Ni4ZnCuAl2 (Cmmm); DFT (r2SCAN); lowest optical phonon at the zone centre (negative if imaginary) 85.73 cm⁻¹
Gd<sub>3</sub>RbNa<sub>2</sub>S<sub>6</sub> (#12); DFT (r2SCAN); volume 25.3 Å³ per atom
TaMoS3Te (P3m1); rVV10; volume 21.1 Å³ per atom
V<sub>3</sub>Cu<sub>2</sub> (#139); SevenNet-0 (machine-learned potential); bulk modulus 228 GPa
Ag2LaPtGa (I4mm); DFT (r2SCAN); volume 20.8 Å³ per atom
Ti<sub>3</sub>W<sub>2</sub>Al (#123); DFT (r2SCAN); calculated band gap 0.00 eV
TaNbSb2O10 (Amm2); N12 (remark: doubtful: it includes the strain energy of another functional's geometry); formation energy -1.96 eV per atom
BaCaZnSb<sub>2</sub> (#36); SevenNet-0 (machine-learned potential); lowest optical phonon at the zone centre (negative if imaginary) 34.77 cm⁻¹
MgAu2SnSe3Te (Cm); hybrid DFT (HSE06); volume 28.5 Å³ per atom
phosphorus (#10); r2SCAN+D3(BJ); lattice constant a 4.485 Å; lattice constant b 3.288 Å; lattice constant c 5.565 Å; density 2.583 g/cm³; mean distance to the nearest neighbour 2.208 Å; β of the conventional cell 103.9 °; vs experimental value: P (white, cubic, I-43m): density = 1.823 g/cm³
VAg<sub>4</sub> (#12); HISS; volume 17.9 Å³ per atom
Rb4AuI3 (Cmmm); WC; calculated band gap 3.38 eV
La2RuGaSb (P4/mmm); DFT-PBEsol; lowest optical phonon at the zone centre (negative if imaginary) -63.46 cm⁻¹
LaHfPd<sub>2</sub> (#123); r2SCAN+SOC (remark: doubtful); mean Fermi velocity 4.273 10⁵ m/s
NaGaAs (#12), under biaxial strain of -3% in the (001) plane; BEEF-vdW (remark: doubtful: the pseudopotential, basis or grid may have caused an error); lowest optical phonon at the zone centre (negative if imaginary) -40.78 cm⁻¹
Ga5AsSb4 (R3m); DFT-PBEsol; lowest optical phonon at the zone centre (negative if imaginary) 33.39 cm⁻¹
In<sub>3</sub>GaAs<sub>3</sub>Sb (#6); DFT (r2SCAN); formation energy -0.32 eV per atom
W<sub>4</sub>TiC<sub>5</sub> (#38); DFT (r2SCAN); density 13.38 g/cm³; mean distance to the nearest neighbour 2.191 Å; lattice constant a 2.817 Å; lattice constant b 14.68 Å; lattice constant c 5.062 Å; mean distance from the Ti site to its 6 nearest neighbours 2.234 Å
Heusler HfPd<sub>2</sub>In; PET-OMAD-S (machine-learned potential); volume 17.2 Å³ per atom
Si2CSn (Fmm2), +3% biaxial strain in the (010) plane, other dimensions held; DFT-PBEsol (remark: without LO-TO splitting); highest zone-center phonon 653 cm⁻¹
PbCd<sub>3</sub>Zn<sub>2</sub>Se<sub>6</sub> (#8); DFT-PBEsol; electron effective mass 0.26 electron masses
litharge (lead monoxide); CAM-B3LYP; calculated band gap 4.51 eV; vs experimental value: band gap = 1.92 eV (α-PbO litharge, tetragonal)
Ba2ZrGeO6 (P4/mmm); DFT (r2SCAN); volume 13.5 Å³ per atom
Sn2ZnN (C2/m); hybrid DFT (HSE06); density of states within about 0.2 eV of the Fermi level 0.244 states/eV per atom; mean Fermi velocity 9.875 10⁵ m/s
V2Mo (P-3m1); PET-MAD-S 1.6 (machine-learned potential); volume 14.2 Å³ per atom
Sc<sub>2</sub>InAlN<sub>4</sub> (#8); r2SCAN+rVV10; calculated band gap 1.69 eV
cubic calcium titanium oxide (#221); HISS; calculated smallest direct gap 4.733 eV; vs experimental value: CaTiO3 (orthorhombic perovskite, Pnma): smallest direct gap = 3.5 eV (Gamma-Gamma, approximate)
CaCl2 (R-3m); M05; calculated smallest direct gap 7.784 eV; vs experimental value: CaCl2 (Pnnm): band gap = 10.5 eV (single crystal, XPS and quantum yield)
SrMg<sub>3</sub>Ge<sub>2</sub> (#224); hybrid DFT (HSE06); calculated band gap 0.51 eV
Sc<sub>2</sub>ZnGeN<sub>4</sub> (#82); hybrid DFT (HSE06); calculated smallest direct gap 4.181 eV
HfSi<sub>7</sub> (#225); PET-OMat-S (machine-learned potential); shear modulus (Hill average) 18.96 GPa; Young's modulus (Hill average) 53.42 GPa; elastic constant C11 110.3 GPa; elastic constant C12 91.05 GPa; elastic constant C44 29.75 GPa; Poisson's ratio (Hill average) 0.409
strontium pyrotantalate (#63), pressurized to 15 GPa; DFT (r2SCAN); longest distance from O to its first shell of neighbours 2.107 Å; change in volume -10.11 %